First-principles data

Ge on Si's site next to a vacancy of Si in beta-Si3N4 in P63/m (charge -1, spin 1/2, about C1 symmetry, nucleus: N with 1 N at 1.48 Å, 1 Si at 1.76 Å and 1 Ge at 1.80 Å, part of the defect, 4.04 Å from the atom with the most spin) was studied in HSE, where its ¹⁴N isotropic hyperfine coupling constant equals -0.22 MHz, its b(¹⁴N) in A∥ = a + 2b equals 0.09 MHz and its atomic spin population (Voronoi partitioning) equals 0.000 electrons.
The C(Si)-H(i) associate in 4H-SiC (4H polytype, charge 0, spin 1/2, on the hexagonal site of Si, about Cs symmetry, nucleus: Si with 4 C at 1.88 to 1.90 Å, 2.62 Å from the atom with the most spin, mean of 2 alike) was studied in HSE (remark: the isotropic part lacks core polarization), where its weakest principal silicon-29 hyperfine coupling equals -57.1 MHz, its ²⁹Si A-tensor principal component of second-largest magnitude equals -58.6 MHz and its largest-magnitude principal component of A(²⁹Si) equals -68.3 MHz.
Within optB88-vdW//rev-vdW-DF2, MoCp(CO)2(NO) adsorbed on Mo(110) precovered with 1.7 (Cp) per nm² (supercell area of 1.75 nm²) (remark: the same calculation in rev-vdW-DF2 missed its lab check on clean surfaces; an adsorbed state may be short-lived; it may split as it lands) is found to have a surface binding energy of the adsorbate, E_b (negative if bound) of -6.17 eV.
Zr-doped rutile TiO2 (1 Zr replacing Ti in 8 formula units) (stress-free, space group C2/m, the ideal rutile cell's axes a ≤ b) was studied in GGA-PBEsol (remark: the same calculation in PBEsol on the r2SCAN+rVV10 structure missed its lab check), where its ε_∞ along a equals 6.72, its clamped-ion permittivity along the b axis equals 6.72 and its optical dielectric constant along the c axis equals 8.09.
Within scalar-relativistic PBE0, the Ar–Bi pair (neutral atoms, isolated) (pair energy minus the sum of the isolated-atom energies, lowest state found) (remark: not checked against measurements; lacks spin-orbit coupling, which matters here) is found to have a V(r = 2.8 Å) of 0.705 eV, a V(r = 3 Å) of 0.387 eV, a V(r = 3.25 Å) of 0.178 eV, a V(r = 3.5 Å) of 0.079 eV and a V(r = 3.75 Å) of 0.032 eV.
Within RPBE//rev-vdW-DF2, the reaction WCl5* → WCl4* + Cl* on Si-terminated tetragonal WSi2(112) precovered with 14.5 Si per nm² (1.24 nm² cell) (remark: the surface itself rearranges; an adsorbed state may be short-lived; the search may have missed a lower arrangement of the layer) is found to have an activation energy of the reverse reaction from the separately adsorbed products of 1.18 eV.
Within HSE, the Hf(In)-O(i) associate in InGaZnO4 in P2/m (chemically ordered cations, lowest-energy relaxed structure in each charge state) (remark: the supercell may bias an open shell's anisotropy; not checked against measurements) is found to have an ε(+2/+1) − E_VBM at ΔV/V = -1.5% (hydrostatic) of 0.480 eV, an ε(+2/+1) − E_VBM at ΔV/V = +1.5% (hydrostatic) of 0.658 eV, a CTL (+2/+1) referenced to the valence band edge, -2% in-plane biaxial strain on (001) of 0.893 eV, an ε(+2/+1) − E_VBM under [100] uniaxial stress at -1% strain of 0.609 eV and an ε(+2/+1) − E_VBM under [100] uniaxial stress at +1% strain of 0.532 eV.
Within rev-vdW-DF2, the band of the O-H stretch of OH bonded to Hf (the higher in wavenumber of 2 such; one mode per cell) at the reacting site after the step Hf-O-H* + SiH3(NiPr2) → Hf-O-SiH3* + HNiPr2 (earlier: HfCl4 binds at O-H and loses Cl as HCl, then H2O replaces the grafted group's Cl with OH, releasing HCl (three times)) on α-cristobalite SiO2(101) with a single-silanol density of 4.9 nm⁻² (1.6 nm² surface cell) (remark: not checked against measurements; the product may have lower forms) is found to have an integrated IR absorption intensity per cell, polarised along the surface normal of 1.0 km/mol.
A Zn atom (neighbours O at 1.96, 1.98, 1.98, 2.02 and 2.36 Å; nearest metal Ga at 3.07 Å; 2.06 Å from the defect) at an O vacancy holding one H (charge 0; as H on metal; the missing O was bonded to 2 Ga and 1 Zn; nearest metals Ga at 1.6 Å, Ga at 1.8 Å, Zn at 2.1 Å, Ga at 3.2 Å and Ga at 3.3 Å) in amorphous Ga-Zn oxide (Ga:Zn = 2:1) was studied in HSE06 on r2SCAN geometries (remark: a learned potential made the glass; this form is never the stable one in HSE06), where its atomic s spin population ρ_s in the PAW sphere equals -0.001 electrons, its p-projected spin density integrated over the atomic PAW sphere equals -0.001 electrons and its d spin density integrated over the atom's PAW sphere equals 0.001 electrons.
the gas-phase reaction Ga(thd) → Ga + thd (thd: 2,2,6,6-tetramethyl-3,5-heptanedionato) was studied in ωB97M(2)//PBE0-D3(BJ) (remark: not checked against measurements), where its bond dissociation energy at 298 K (as an enthalpy) equals 434.7 kJ/mol.
The N(Ge)-Si(Ge) associate in Ge-I (defect charge -1, lattice constants taken from experiment) was studied in r²SCAN, where its average partial charge from Bader analysis of 2 germanium atoms 2.6 Å away from the defect center equals 0.47 e, its Bader atomic charge at a single Ge site (distance to defect centre: 2.7 Å) equals -0.11 e, its average partial charge from Bader analysis of 2 germanium atoms 3.1 Å away from the defect center equals -0.07 e, its Bader atomic charge at a single Ge site (distance to defect centre: 3.2 Å) equals 0.00 e, its average partial charge from Bader analysis of 4 germanium atoms 3.8 Å away from the defect center equals -0.01 e and its Bader atomic charge at a single Ge site (distance to defect centre: 4.0 Å) equals -0.01 e.
Migration of the Ru interstitial in α-Al2O3 in R-3c (path: the lowest for long-range travel within one plane, charge +1) was studied in HSE (remark: not checked against measurements), where its E_mig equals 2.84 eV.
Within r2SCAN-D4//PBE0-D3(BJ), the gas-phase reaction GaEtCl2 → GaHCl2 + C2H4 (remark: the same calculation in ωB97M-V missed its lab check) is found to have a single-step enthalpy barrier at 298 K of 185.0 kJ/mol.
Within LDA, P42/nmc-phase Hf0.5Zr0.5O2 with 12.5% V cation substitution compensated by vacancies on 3.12% of the cation sites (σ = 0, single SQS configuration, Zr14Hf13V4O64) (remark: not checked against measurements; the tetragonal cell is distorted, and is tetragonal only on average) is found to have a shortest lattice parameter of the pseudocubic cell of 5.004 Å, a second-longest pseudocubic lattice parameter of 5.006 Å and a longest pseudocubic lattice parameter of 5.175 Å.
The Cu(Mg) defect in rock-salt MgO (growth conditions chosen to minimise the dopant's formation energy, chemical potentials of -0.47 eV (Cu) and -4.85 eV (Mg) referenced to the elements) was studied in r2SCAN with HSE06 band edges (remark: not converged with the cell's size; not checked against measurements), where its formation energy at the VBM for charge state +2 equals -1.42 eV.
Within LDA on r2SCAN+rVV10 geometries, a free-standing (210) film of 5 cation layers cut from brookite (Pbca) TiO2 (indexed on a 9.2 × 5.4 × 5.1 Å cell, bare) (remark: not checked against measurements; these methods wrongly put other TiO2 phases below rutile) is found to have an energy with the rutile-structured bulk (P42/mnm) taken as zero of 190.9 meV per cation and a ΔE_bulk of the parent crystal vs. rutile (P42/mnm) of -31.7 meV per cation.